Simulation summary

Compound & Symmetry & Case & Functional & Remark & Result \\
\hline
Al1 Ta2 W1 & #123 & - & PBEsol & without LO-TO splitting & highest zone-center phonon frequency 306 cm⁻¹ \\
Co1 Ga3 Sc1 & #221 & - & r2SCAN & - & lattice constant a 6.074 Å \\
Li2IrI2Br4 & C2/m & - & HSE06+D3(BJ) & - & formation energy -1.06 eV per atom \\
C1 Fe2 Ge2 La1 Y1 & #8 & (010) surface plane, 6.0 Å slab & HSEsol & doubtful: it includes the strain energy of another functional's geometry & surface energy 1.40 J/m² \\